First-principles data

r²SCAN run on rhombohedral Na4Ce3TbS8 (space group R-3m, rhombohedral) finished: V/N = 24 A^3/atom
r²SCAN+U run on triclinic Li5Ni4AlO10 (space group P1, triclinic) finished: V/N = 8 A^3/atom
r²SCAN run on monoclinic Zr8Co2Ni (space group C2/m, monoclinic) finished: V/N = 20 A^3/atom
r²SCAN+rVV10 run on monoclinic LiIrCl6 (space group C2, monoclinic) finished: V/N = 22 A^3/atom
r²SCAN+rVV10 run on rhombohedral Ra2TeSe (space group R-3m, rhombohedral) finished: V/N = 43 A^3/atom
r²SCAN run on Ca2Rh5InB2 (space group P4/mbm) finished: V/N = 15 A^3/atom
r²SCAN run on LiNiP (space group Pnma) finished: V/N = 12 A^3/atom
r²SCAN+rVV10 run on rhombohedral RbNa2LaBr6 (space group R3, rhombohedral) finished: V/N = 34 A^3/atom
r²SCAN+U run on monoclinic SrPuCl4 (space group C2/c, monoclinic) finished: V/N = 27 A^3/atom
r²SCAN+rVV10 run on orthorhombic Sr5SiSb2 (space group Pnma, orthorhombic) finished: V/N = 35 A^3/atom
r²SCAN+rVV10 run on cubic Fr2NaGaCl6 (space group Fm-3m, cubic) finished: V/N = 28 A^3/atom
r²SCAN+rVV10 run on rhombohedral Cu2SnCl6 (space group R-3, rhombohedral) finished: V/N = 22 A^3/atom